Computed values

[r²SCAN-D4//ωB97X-D3(BJ)] cleavage of the HfF₄–PH₃ bond in gas-phase HfF₄(PH₃) (remark: not checked against measurements): bond dissociation energy at 0 K = 0.41 eV
[DFT (PBEsol)] perovskite-type SrTiO₃/BaTiO₃ superlattice with (110) interfaces, 1 and 3 cation planes in turn, stress-free, space group Pm, pseudocubic axes a ≤ b (remark: not checked against measurements; the cell is polar, so this may be a frozen ferroelectric's response; omits the quantum motion that keeps real SrTiO3 non-polar): ionic polarization from formal charges = 21.2 μC/cm²
[DFT (PBEsol)] β-Si₃N₄(0001) with 6.0 NH₂/nm² and 6.0 NH/nm², band of the symmetric Si-Cl stretch of Cl bonded to Si (mixed with the skeletal bend at Si bonded to C, two Cl and N; one mode per cell) at the reacting site after the step N-H* + Si(nPr)Cl3 → N-Si(nPr)Cl2* + HCl, 1.5 nm² cell (remark: not checked against measurements; the product may have lower forms; less sure, as it couples to atoms that were held): infrared intensity (per cell, field normal to the surface) = 15 km/mol
[HSE06 on r²SCAN+rVV10 geometries] polar o-HfO₂ with 6.25% of the cations replaced by In and 1.56% of the O sites left vacant as compensation, (001) film at +2% biaxial strain, one quasi-random Hf30In2O63 cell (remark: not checked against measurements): computed band gap (counting any defect levels) = 5.03 eV
[r²SCAN+rVV10] initially clean NiSi(010) (Pnma setting, b the shortest axis) after adsorption of 10.6 Cl/nm², 1.13 nm² cell (remark: a rebuilt layer, which a real surface needn't reach; from a provisional projection; the starting surface has a lower form): mean ICOHP of the intact back bonds to Si before the modification (surface Ni bonded to 1 Cl of the added atoms) = -2.14 eV, mean ICOHP of the intact back bonds to Si after the modification (surface Ni bonded to 1 Cl of the added atoms) = -2.63 eV
[LAK on r²SCAN geometries] heavily doped SiGe (F-43m) with 3.12% substitution of Si by Tl ([Tl] = 7.3×10²⁰ cm⁻³), ordered alloy, periodic array of neutral dopants, at the undoped r2SCAN lattice, no spin-orbit coupling (remark: not checked against measurements): Fermi level below the valence band edge (undoped host with as many holes in jellium) = 0.289 eV
[ωB97M(2)//PBE0-D3(BJ)] gaseous TaCl5, 10 Pa in 100 Pa of N2 (remark: not checked against measurements): log10 of the equilibrium fraction of formula units that are monomers (100 °C) = 0.0, log10 of the equilibrium fraction of formula units that are monomers (200 °C) = 0.0, log10 of the equilibrium fraction of formula units that are monomers (300 °C) = 0.0, log10 of the equilibrium fraction of formula units that are monomers (400 °C) = 0.0
[transition-state theory on optB88-vdW//r²SCAN+rVV10] hydroxylated m-ZrO₂(1̄11), bridging OH coverage 4.5 nm⁻², tricarbonyl(trimethylenemethane)ruthenium adsorbed on a full inhibitor layer of butylphosphonic acid (bound by BuPO3H2 + OH* → PC4H10O3* + H2O; 4.5 per nm²), 1.33 nm² cell (remark: not checked against measurements; the reference layer relaxed to a lower form; with estimated vibrations): Arrhenius activation energy of molecular desorption (250 °C) = 0.68 eV, log10 of the rate constant of molecular desorption in s⁻¹ (150 °C) = 9.4, log10 of the rate constant of molecular desorption in s⁻¹ (250 °C) = 11.0, log10 of the rate constant of molecular desorption in s⁻¹ (350 °C) = 12.0
[transition-state theory on r²SCAN+rVV10] amorphous SiO₂ with 4.1 OH/nm², reaction [C5H9O2]* + Ru(EtCp)2 → EtCp* + [C5H9O2]Ru(EtCp) (Ru(EtCp)2 = bis(ethylcyclopentadienyl)ruthenium) at a full inhibitor layer of pivalic acid (bound by tBuCOOH + OH* → C5H9O2* + H2O; 2.8 per nm²), 1.45 nm² cell, gas at 10 Pa (remark: not checked against measurements; from a constrained structure, not a true saddle; one patch of a glass that a learned potential made; the slab has a lower form; with estimated vibrations): log10 of the prefactor of the reaction from the adsorbed state in s⁻¹ (250 °C) = 11.1, log10 of the rate constant of the reaction from the adsorbed state in s⁻¹ (250 °C) = -34.8
[rev-vdW-DF2 on r²SCAN+rVV10 geometries] lone Cd atom on free-standing defective graphene with a two-atom vacancy (remark: not checked against measurements; a trap on the path costs more to leave): barrier to pass through the sheet from where it lands = 1.34 eV
[ωB97X-D3(BJ)] gas-phase oxidative addition RhCp + CH3OH → RhH(CH3O)Cp: activation entropy at 298 K and 1 bar (from separated reactants, singlet path) = -172.3 J/(mol K), zero-point contribution to the activation enthalpy (from separated reactants, singlet path) = -6.9 kJ/mol
[HSE06 ΔSCF on r²SCAN+rVV10 geometries] pristine am-InGaZnO₄ surface, Cl atom (bonded to 2 Zn of the surface) of reacted MoO2Cl2 (split into ClMoO2 (on Ga and O) and Cl (on Zn)), coverage 0.86 per nm² (remark: not checked against measurements; one small patch, and a learned potential made the glass; other products may be lower): core-level Cl 2p3/2 binding-energy shift (relative to Cl bonded to Mo in gaseous MoO2Cl2) = -1.91 eV